Ni₂Au in Fd3̄m / r²SCAN / number of 3d electrons per nickel atom in filled states 8.9 / nickel 3d band centre (filled states only, Fermi level at zero) -1.71 eV / number of 5d electrons per gold atom in filled states 9.7 / gold 5d band centre (filled states only, Fermi level at zero) -4.73 eV
MnPt₂Au₆ in C2/m / r²SCAN / number of 3d electrons per manganese atom in filled states 5.4 / manganese 3d band centre (filled states only, Fermi level at zero) -3.30 eV / number of 5d electrons per platinum atom in filled states 9.2 / platinum 5d band centre (filled states only, Fermi level at zero) -2.69 eV / number of 5d electrons per gold atom in filled states 9.7 / gold 5d band centre (filled states only, Fermi level at zero) -4.44 eV
EuTiO₃ in Pm3̄m / r²SCAN / number of 5d electrons per europium atom in filled states 0.8 / europium 5d band centre (filled states only, Fermi level at zero) -5.35 eV / number of 4f electrons per europium atom in filled states 6.6 / europium 4f band centre (filled states only, Fermi level at zero) -0.15 eV / number of 3d electrons per titanium atom in filled states 2.0 / titanium 3d band centre (filled states only, Fermi level at zero) -5.84 eV
Ce₂Te₄O₁₁ in C2/c / r²SCAN+U / number of 5d electrons per cerium atom in filled states 1.1 / occupied Ce 5d band center relative to the valence band maximum -5.39 eV / number of 4f electrons per cerium atom in filled states 1.2 / occupied Ce 4f band center relative to the valence band maximum -0.33 eV / number of 5s electrons per tellurium atom in filled states 1.3 / occupied Te 5s band center relative to the valence band maximum -10.26 eV
Tl₃Sr₂USe₆ in C2/m / r²SCAN+rVV10 / number of 4p electrons per selenium atom in filled states 4.7 / occupied Se 4p band center relative to the valence band maximum -1.69 eV
LaMgCd₂ in Fm3̄m / r²SCAN / number of 5d electrons per lanthanum atom in filled states 3.3 / lanthanum 5d band centre (filled states only, Fermi level at zero) -1.87 eV / number of 4f electrons per lanthanum atom in filled states 0.2 / lanthanum 4f band centre (filled states only, Fermi level at zero) -1.08 eV / number of 4d electrons per cadmium atom in filled states 9.9 / cadmium 4d band centre (filled states only, Fermi level at zero) -9.18 eV
NiIn₃Sn in C2/m / r²SCAN / number of 3d electrons per nickel atom in filled states 8.9 / nickel 3d band centre (filled states only, Fermi level at zero) -1.90 eV / number of 5s electrons per indium atom in filled states 1.2 / indium 5s band centre (filled states only, Fermi level at zero) -4.98 eV / number of 5p electrons per indium atom in filled states 1.9 / indium 5p band centre (filled states only, Fermi level at zero) -3.54 eV
BaZnGa₂Ge in Imm2 / r²SCAN / number of 4p electrons per gallium atom in filled states 2.5 / gallium 4p band centre (filled states only, Fermi level at zero) -3.38 eV / number of 4s electrons per germanium atom in filled states 1.5 / germanium 4s band centre (filled states only, Fermi level at zero) -8.65 eV / number of 4p electrons per germanium atom in filled states 3.4 / germanium 4p band centre (filled states only, Fermi level at zero) -2.92 eV
CrFe in P4/nmm / r²SCAN / number of 3d electrons per chromium atom in filled states 5.1 / chromium 3d band centre (filled states only, Fermi level at zero) -2.75 eV / number of 3d electrons per iron atom in filled states 6.7 / iron 3d band centre (filled states only, Fermi level at zero) -2.99 eV
CaLaMg2Sn2 in P-3m1 / r²SCAN / number of 5p electrons per tin atom in filled states 3.9 / tin 5p band centre (filled states only, Fermi level at zero) -2.37 eV
NaLiCO₃ in P1 / r²SCAN / number of 2p electrons per carbon atom in filled states 1.4 / occupied C 2p band center relative to the valence band maximum -6.01 eV / number of 2p electrons per oxygen atom in filled states 4.9 / occupied O 2p band center relative to the valence band maximum -3.10 eV
Y₇Ru₂Bi₂ in Imm2 / r²SCAN / number of 6p electrons per bismuth atom in filled states 3.8 / bismuth 6p band centre (filled states only, Fermi level at zero) -2.45 eV